Q: What does r2SCAN give for TmPtSb (F$\bar{4}$3m, cubic)?
A: The electron density of states mass is 0.045 m_e, the effective density of conduction states at 300 K is 2.4e+17 per cm³, the distance to the next conduction band is 1.29 eV, the hole mass is 0.22 m_e, the hole density of states mass is 0.75 m_e and the effective density of valence states at 300 K is 1.6e+19 per cm³.